Calculated properties

formula  symmetry  functional  average volume per atom [A^3/atom]
Nb3Ge5As  C2  optPBE-vdW  16.8